Calculated properties

Within r2SCAN+rVV10, a surface Al atom (bonded to 3 O, and to F of the adsorbate; 0.6 Å above the adsorbate-free surface's top heavy atom) beside intact adsorbed WF6 on bare α-Al2O3(0001) (coverage 0.73 per nm²) (remark: partly dissociated, with a bond stretched by over 18%; at best metastable, as a reacted form is lower; a bond of the surface opens) is found to have a smallest bonded Al–O distance of 1.70 Å, a longest Al-O bond distance of 1.89 Å and an Al–F bond length to the adsorbate of 1.75 Å.